Simulation summary

Formula; Space group; Case; Functional; Remark; Result
Cl/Cu(110) at a coverage of 8.4 atoms/nm²; -; recoil ejection of CuCl from the surface, whole-group outward normal kick of CuCl (shared ligands counted), surface bonds 7 Cu-Cu + 1 Cu-Cl + 2 Cl-Cu, Cu depth 1.82 Å below the highest atom, 0.72 nm² cell at 0 K; RPBE on r²SCAN geometries; the same calculation in r2SCAN missed its lab check on differences between elements' cohesive energies; frozen-atom removal energy (to take neutral CuCl far away with every atom frozen) 2.29 eV
amorphous phase of In-Ga-Zn-O with 2:3:1 cation stoichiometry; -; Ga atom (bonded to 5 O at 1.84 to 2.29 Å) (the lower in coupling of 2 such), melt-quench model no. 7, without defects; HSE06 on r²SCAN geometries; "such values missed their lab check; a learned potential made the glass"; quadrupole coupling C_Q of ⁷¹Ga -28.2 MHz
amorphous Ga-Zn oxide (Ga:Zn = 5:1); -; "Zn atom (bonded to 5 O; 3.09 Å from the defect) at interstitial H (charge +1; as a hydroxyl; nearest metals Ga at 2.5 Å, Ga at 2.5 Å, Ga at 2.8 Å, Zn at 3.1 Å and Zn at 3.3 Å)"; DFT-r2SCAN; "such values missed their lab check; a learned potential made the glass"; "quadrupole coupling C_Q of ⁶⁷Zn 31.2 MHz; field-gradient asymmetry η 0.22"
cubic NSc; No. 225; shear plane (001), shear direction [110], remaining stresses zero; DFT-r2SCAN; past the first instability in r2SCAN; "shortest Sc-N distance (among the unstrained crystal's neighbours, at the highest stress) 2.21 Å; longest Sc-N distance (among the unstrained crystal's neighbours, at the highest stress) 2.41 Å"
single extra Mo atom in B- and P-containing silicate glass (BPSG) with 3 B and 2 P per 14 Si; -; charge: +1, configurational average over supercells; DFT-r2SCAN; the glass is a bond-switching model; "Bader charge of Mo (at the start of migration) 1.52 e; net spin moment (at the start of migration) 3 μB; distance from Mo to its nearest atom (at the start of migration) 1.90 Å; strain energy of the glass (at the start of migration) 5.61 eV"
freestanding (111)-oriented monoclinic ZrO₂ (P21/c) thin film with a thickness of 6 cation layers; -; no surface passivation, Gd incorporated on Zr sites of the second cation layer from the top, 2 per 49 Å² cell along with 1 oxygen vacancy; r²SCAN+rVV10; not checked against measurements; "mean effective coordination number of Gd 6.65; mean bond length of Gd 2.325 Å; mean Bader charge of Gd 2.13 e; shortest distance from Gd to Gd 3.57 Å; shortest distance from Gd to O vacancy 3.54 Å; mean change in the bond vectors far from the dopants 0.06 Å"
amorphous In-Ga-Zn oxide (In:Ga:Zn = 1:1:2); -; "O atom (bonded to 2 Ga and 1 Zn; 3.11 Å from the defect) at an O vacancy with one H 2.2 Å away (charge -1; as H on metal; the missing O was bonded to 2 Ga and 1 Zn; the metals nearest to the vacant site are Ga at 1.6 Å, Zn at 1.7 Å, Ga at 2.7 Å, Zn at 3.1 Å and Zn at 3.2 Å)"; LAK on r²SCAN geometries; "such values missed their lab check; a learned potential made the glass; metals trap two of the electrons, and in HSE06 such forms are almost never as stable as charge +1; includes a lasting rearrangement of the glass"; quadrupole coupling C_Q of ¹⁷O 3.86 MHz
the reaction Ru(hfac)2(CO)2* → Ru(hfac)(CO)2* + hfac* on Ru(0001) precovered with 5.0 H per nm²; -; 1.59 nm² cell, hfac: hexafluoroacetylacetonate; harmonic transition-state theory on rev-vdW-DF2; "this method missed its lab check on clean surfaces' barriers; the search may have missed a lower arrangement of the layer; any barrier to entering the layer is left out; DFT didn't follow the whole path; may be too fast, as any rise to the separated fragments isn't counted"; log10 of the reaction probability per collision from the gas (300 °C, if the layer doesn't block it) 0.0
hexagonal Zr; No. 194; silver on the zirconium site at the prism-plane a-type edge dislocation, b = 1/3⟨11-20⟩, ξ ∥ [0001], gliding on (1-100), periodic images of the defect 10.2 Å apart along the line; DFT-PBEsol; -; "distance from Ag to its nearest atom (in the bulk) 3.11 Å; Löwdin charge of Ag (in the bulk) 0.51 e"
reaction Cu(P(CH3)3)(acac)(g) + 2 [AlH(CH3)2]2(g) → CuAl(s) + Al(acac)(CH3)2(g) + 2 Al(CH3)3(g) + P(CH3)3(g) + 2 H2(g); -; acac: acetylacetonate; optB88-vdW//rev-vdW-DF2; this method missed its lab check, putting depositions too far uphill; "electronic reaction energy -1.29 eV; reaction free energy with each gas at 1 bar (200 °C) -3.31 eV; reaction free energy with each gas at 1 bar (300 °C) -3.70 eV; reaction free energy with each gas at 1 bar (400 °C) -4.08 eV"
diamond cubic Si; No. 227; interstitial Na complexed with a substitutional C dopant (Naᵢ–C(Si)), net magnetization 1 μB (q = 0), 0 μB (q = -1); DFT-r2SCAN; "one charge is never the lowest (negative U); the pair isn't bound at some charges; such energies were too low in their lab check"; "vertical emission energy if radiative (electron capture at charge 0) 0.09 eV; vertical photoionization energy (electron release from charge -1) 0.42 eV; vertical emission energy if radiative (hole capture at charge -1) 0.35 eV; vertical photoionization energy (hole release from charge 0) 0.69 eV"
Ge(100)-(2×1):H with H–Ge–Ge–H dimers; -; "C atom (in C9H17N2Zr; bonded to H, 2 C and Zr; one of 5 alike) of the adsorbed product of the step Ge-H* + ZrCp(NMe2)3 → Ge-Zr(C5H5)(NMe2)2* + HNMe2, surface coverage 0.78 nm⁻²"; PBEsol ΔSCF on r²SCAN+rVV10 geometries; "not checked against measurements; the product may have lower forms"; core-level C 1s binding-energy shift (relative to C bonded to H, 2 C and Zr in gaseous ZrCp(NMe2)3) -0.23 eV